We ran HSE03 on Ru3Ge (Fm-3m) and found that its calculated E_gap is 0.00 eV.

When Bi2SSe2 (R3m) is calculated with SevenNet-l3i5+D3(BJ) (machine-learned potential), the single-crystal elastic constant C44 is 18.24 GPa and the Poisson's ratio (Voigt–Reuss–Hill average) is 0.297.

When ordered Ba0.5Sr0.5AuSF (#99) is calculated with GGA-PBEsol (remark: without LO-TO splitting), the highest optical phonon frequency at Γ is 289 cm-1.

When Sc4ZrFe5 (#123) (6 GPa) is calculated with WC (remark: doubtful), the spin polarisation near the Fermi level is -57.51 %.

When HfZrTi2Pd4Cu4Ga4 (I-42m) is calculated with PET-OMat-S (machine-learned potential), the enthalpy of formation is -0.48 eV per atom.

When HfCuSiAs (#129) (shear strain of +2.25% between the [001] and [100] directions) is calculated with rMGGAC (remark: doubtful: the run may have ended in a false, metastable or unconverged electronic or spin state), the DOS within ~0.2 eV of E_F is 0.154 states/eV per atom.

We ran TASK on ordered Cs0.5K0.25Rb0.25Mg0.5Cd0.5Sb (#42) and found that its calculated E_gap is 1.29 eV.

We ran HSE06+BSE on Li2ZnBr2I2 (P1) (+2% uniaxial strain along [010]) and found that its E_b^exc of the direct-exciton ground state is 0.667 eV, its energy of the lowest optically active exciton is 3.877 eV and its real part of the complex refractive index at 589 nm with excitonic effects is 2.051.

We ran HSE on B2 barium monoselenide and found that its calculated E_gap is 2.11 eV. As measured, BaSe (Fm-3m) has a band gap of 3.7 eV.

When Al7As4Sb3 (#146) (uniaxial strain ∥ [0001]: +2.4%, transverse dimensions constant) is calculated with DD-RSH-CAM, the calculated minimum direct band gap is 2.173 eV.

We ran r²SCAN on Zr2Ta3Cr (#166) (in the unit cell of Zr2V3Cr) and found that its mean nearest-neighbour distance is 2.621 Å and its average Ta-site bond length (12 nearest neighbors) is 2.803 Å.

We ran RPA@r2SCAN on AlB2-type HfB2 (P6/mmm) and found that its enthalpy of formation is -1.03 eV per atom. As measured, it has a formation enthalpy of -326.4 kJ/mol.

We ran LDA on ordered Pb2MgSe2.5Te0.5 (#164) and found that its enthalpy of formation is -0.67 eV per atom.

When MgYCu2 (#225) is calculated with GGA-PBEsol, the lowest optical phonon frequency at Γ (imaginary shown as negative) is 83.74 cm-1.

We ran MN12-L on Sr2BiI (R-3m) and found that its harmonic mean of the directional hole effective masses is 0.467 m_e.

When TiRu5Al4 (#123) is calculated with LAK (remark: doubtful: it includes the strain energy of another functional's geometry), the enthalpy of formation is -0.78 eV per atom.